compound  symmetry  functional  remark  CBM effective mass [m_0]
rhombohedral BeCs$_4$Sb$_2$  R-3m  PBEsol  -  0.29
tetragonal BaK$_2$S$_2$  I4/mmm  PBEsol  -  0.56
ZnHfF6  R-3  r2SCAN+D3(BJ)  -  0.57
orthorhombic SnSi$_5$  Imm2  PBEsol  doubtful: the gap is so narrow that the bands may be inverted  0.26
orthorhombic BiSbO$_3$  Pna2$_1$  PBEsol  -  0.50
monoclinic Te$_2$AsPSe  C2/m  PBEsol  doubtful: the gap is so narrow that the bands may be inverted  0.09
Hf2TiS4Se2  Cm  N12  doubtful  0.68
MgZn3Se2Te2  Cm  r²SCAN  -  0.18